Within PBEsol+D3(BJ), PNO (I212121, No. 24) (+1.6% strain along [100], no Poisson relaxation) is found to have an E_strained − E_unstrained of 1.092 meV/atom and a σ_uniaxial (tensile > 0) of 1.898 GPa.
Within rVV10, Sn3S5Se (P31m, No. 157) ((0001) in-plane biaxial strain of +0.75%) is found to have an E_strained − E_unstrained of 1.030 meV/atom and an average in-plane stress (tensile positive) of 0.902 GPa.
InGaAlAs3 (P3m1, No. 156) (-3% [0001] uniaxial strain) was studied in GGA-PBEsol, where its E_strained − E_unstrained equals 7.976 meV/atom and its σ_uniaxial (tensile > 0) equals -3.420 GPa.
Sn2Ge7Si3 (P3m1, No. 156) (applied [1-100]–[11-20] shear of +1.5%) was studied in SG4, where its E_strained − E_unstrained equals 0.588 meV/atom and its shear component of the stress tensor equals 0.524 GPa.
chalcopyrite-type zinc tin antimonide ((001) in-plane biaxial strain of +3.6%) was studied in AM05, where its E_strained − E_unstrained equals 15.55 meV/atom and its average in-plane stress (tensile positive) equals 2.182 GPa.
Within GGA-PBEsol, HgGaAlS3Se (P1, No. 1) ((010) in-plane biaxial strain of -1%) is found to have an E_strained − E_unstrained of 1.108 meV/atom and an average in-plane stress (tensile positive) of -0.782 GPa.
Li2TiN2 (P-3m1, No. 164) (-1.2% [1-100] uniaxial strain) was studied in LDA+U, where its E_strained − E_unstrained equals 1.453 meV/atom and its σ_uniaxial (tensile > 0) equals -4.621 GPa.
Within BEEF-vdW, RbCl2F (P4/mmm, No. 123) (-0.5% [100] uniaxial strain) is found to have an E_strained − E_unstrained of 0.098 meV/atom and a σ_uniaxial (tensile > 0) of -0.125 GPa.